Q: What does MACE-MPA-0 (machine-learned potential) give for AgHgAl2O4 (P-6m2) (remark: without LO-TO splitting)?
A: The highest Γ-point phonon frequency is 639 cm-1.